Crystal & Symmetry & Case & Theory & Result \\
\hline
rhombohedral Na$_6$MoBr$_{12}$ & R$\bar{3}$ & - & r²SCAN+rVV10 & electron mass (in the ab plane) 11 m_e; electron mass (along c) 10 m_e \\
orthorhombic Pd$_8$SnGe$_2$ & Immm & - & r²SCAN & states at Fermi level with spin-orbit coupling 0.28 per eV per atom \\
Y2W2O9 & P-1 & - & r²SCAN & cohesive energy with spin-orbit coupling 6.74 eV/atom \\
rhombohedral LaPd$_5$Sb & R$\bar{3}$ & - & r²SCAN & volume 18.6 Å³/atom \\
tetragonal La$_2$FeAuN & P4/mmm & - & r²SCAN & field gradient Vzz (N) -0.56 ×10²¹ V/m²; field gradient's asymmetry (N) 0.01; quadrupole coupling size (N) 0.276 MHz; highest NQR line (N) 0.208 MHz \\
tetragonal CaAg$_4$ & I4/m & - & r²SCAN & absorption of a small sphere in water (400 to 700 nm) 35 μm²/μm³; absorption of a small sphere in water (700 to 1350 nm) 4.1 μm²/μm³ \\
tetragonal Rb3RuCl7 & #127 & - & r²SCAN+rVV10 & mean Bader charge (Rb) 0.88 e; mean Bader charge (Ru) 1.43 e; mean Bader charge (Cl) -0.58 e \\
orthorhombic Pd$_2$ZrGe & Cmcm & - & r²SCAN & nearest neighbours (Pd–Ge) 2.52 Å; nearest neighbours (Zr–Ge) 2.81 Å \\
monoclinic C$_{14}$H$_8$Br$_2$F$_2$O$_2$ & P2$_1$/c & - & r²SCAN+rVV10 & electron density of states mass 5.2 m_e; effective density of conduction states at 300 K 3e+20 per cm³; distance to the next conduction band 0.00 eV; hole mass 13 m_e; hole density of states mass 11 m_e; effective density of valence states at 300 K 8.6e+20 per cm³ \\
La5Pb3P & P63/mcm & - & r²SCAN & mean Bader basin volume (La) 26.0 Å³; mean Bader basin volume (Pb) 45.9 Å³; mean Bader basin volume (P) 28.5 Å³ \\
monoclinic Tl$_2$C$_2$O$_4$ & P2$_1$/c & - & r²SCAN & elastic constant (C46) 0.1 GPa \\
monoclinic Sc$_8$MgZr$_2$ & C2/m & - & r²SCAN & quadrupole coupling size (Zr) 10.0 MHz; highest NQR line (Zr) 2.66 MHz \\
monoclinic Na$_2$Np$_2$VS$_6$ & C2/m & - & r²SCAN & sizes of spin moments (with spin-orbit coupling, Np) 2.92 μB; sizes of spin moments (with spin-orbit coupling, V) 2.23 μB; net spin moment (with spin-orbit coupling) 8.73 μB per formula unit \\
orthorhombic Au$_4$InSn$_5$ & Immm & - & r²SCAN & states at the Fermi level per eV per atom of its element (Au 5d) 0.080; states at the Fermi level per eV per atom of its element (In 5s) 0.10; states at the Fermi level per eV per atom of its element (In 5p) 0.40; states at the Fermi level per eV per atom of its element (Sn 5s) 0.078; states at the Fermi level per eV per atom of its element (Sn 5p) 0.41 \\
orthorhombic BaCaMgAs$_2$ & Cmc2$_1$ & - & r²SCAN+rVV10 & elastic constant (C44) 25.0 GPa; elastic constant (C55) 33.4 GPa; elastic constant (C66) 43.4 GPa \\
CaLa3Mn4O12 & Pm & - & HSE06 & calculated band gap 0.00 eV \\
Cs2NpBr6 & Fm-3m & - & HSE06 & calculated band gap 3.24 eV \\
La8SnBi3Te4 & R-3m & - & r²SCAN+rVV10 & nearest neighbours (La–Sn) 3.22 Å; nearest neighbours (La–Bi) 3.26 Å; nearest neighbours (La–Te) 3.28 Å \\
monoclinic ScNi$_2$B$_2$ & C2/c & - & r²SCAN & unscreened plasma energy of free electrons 3.37 eV; least unscreened plasma energy over polarisations 2.73 eV; lowest plasmon 9.82 eV; sunlight absorbed by an opaque piece 46 %; daylight through a 10 nm film 29 %; width of hyperbolic range 0.00 eV \\
tetragonal BaPdAuSn$_2$ & P4/nmm & - & r²SCAN & width of hyperbolic range 0.00 eV; mean interband ε2 from 800 to 2500 nm 30 \\
orthorhombic MoCoNi$_6$ & Amm2 & - & r²SCAN & quadrupole coupling size (Co) 6.28 MHz; highest NQR line (Co) 1.34 MHz \\
cubic TaOsSb & F$\bar{4}$3m & Mössbauer signal from 189Os nuclei & r²SCAN & isomer shift against a source of ¹⁸⁹Ir (Os) -0.29 mm/s; quadrupole coupling (Os) 0.00 mm/s \\
Y12Co6Sb & Im-3 & - & r²SCAN & states at the Fermi level 0.52 per eV per atom \\
hexagonal Cr$_3$AlC$_2$ & P6$_3$/mmc & - & r²SCAN & formation energy -0.06 eV/atom \\